Task: estimate the r2SCAN+D4 result for Y2SCl2 in R-3m, rhombohedral.
Answer: formation energy -2.39 eV/atom

Q: What does DFT (r2SCAN) give for BiMgF6 in R-3, rhombohedral?
A: The formation energy is -2.77 eV/atom.

Q: What does r2SCAN+rVV10 give for Sr3Ga2P4 in Pnnm?
A: The formation energy is -1.03 eV/atom.

Task: estimate the DFT (r2SCAN) result for L12 TiIr3 in Pm-3m.
Answer: formation energy -0.79 eV/atom

Task: estimate the DFT (r2SCAN) result for Zr3CuC in Cmcm.
Answer: formation energy -0.52 eV/atom

Q: What does r2SCAN+rVV10 give for CdInSbTe in Pmn21, orthorhombic?
A: The formation energy is -0.35 eV/atom.

Task: estimate the hybrid DFT (HSE06) result for CsY3O5 in Pnma, orthorhombic.
Answer: formation energy -3.25 eV/atom

Task: estimate the DFT (r2SCAN) result for perovskite YCrO3.
Answer: formation energy -3.22 eV/atom